Computed values

AgPd₆Pt in Fm3̄m, #225, Cd_Pd, sublattice concentration 1/24 | vdW-DF-C09 | density of states within about 0.4 eV of the Fermi level 1.277 states/eV per atom
AsIn₆Sb₅ in P4mm, #99, Sn_In (next to 2 In and 8 Sb), sublattice concentration 1/12 | BEEF-vdW (remark: doubtful) | density of states within about 0.4 eV of the Fermi level 0.466 states/eV per atom
L12 InPt₃ in Pm3̄m, #221, Y_In, doped with 12.5% yttrium | PBEsol | density of states within about 0.4 eV of the Fermi level 0.676 states/eV per atom
Ta3Fe in Pm-3n, neutral Ta-on-Fe antisite, 32-atom cell | BEEF-vdW | density of states within about 0.4 eV of the Fermi level 0.840 states/eV per atom